Calculated properties

According to OFR2, the point defect Ru_{Hf} (6-fold site) in Hf3Ge2 (P4/mbm) (1/18 substitution) has a N(E) within ~0.4 eV of E_F of 0.609 states/eV per atom.
At the HSE level, Heusler InPd2Tm shows a N(E) within ~0.4 eV of E_F of 1.330 states/eV per atom, a spin polarization around the Fermi energy of -70.02 % and a largest on-site spin moment of 1.764 Bohr magnetons.
According to r²SCAN+rVV10, the point defect Mo_{Rh} in RhIrLa2P2O2 (P-4m2) (1/4 substitution) has a N(E) within ~0.4 eV of E_F of 0.248 states/eV per atom.
According to TPSS, the neutral point defect v_{Mo} (6-fold site) in MoZrCN (P3) (cell size N_atoms = 36) has a N(E) within ~0.4 eV of E_F of 0.374 states/eV per atom.
At the GGA-PBEsol level, Mn substituting for Mo (site 1 of 2) in Mo2Ir3Co3 (P-6m2) (1 in 6) shows a N(E) within ~0.4 eV of E_F of 0.893 states/eV per atom, a spin polarization around the Fermi energy of 13.70 %, a total spin moment m_s of the cell of 6.134 Bohr magnetons and a largest on-site spin moment of 2.287 Bohr magnetons.
At the rVV10 level, the neutral point defect Hf_{Zr} in ZrHf2S4Te2 (P3m1) (cell size N_atoms = 36) shows a N(E) within ~0.4 eV of E_F of 0.254 states/eV per atom.
According to HSE, RuCrTa2 (Fm-3m) has a N(E) within ~0.4 eV of E_F of 0.180 states/eV per atom.
At the r²SCAN+rVV10 level, Al4Cu4Mo3 (Cm) shows a N(E) within ~0.4 eV of E_F of 0.476 states/eV per atom.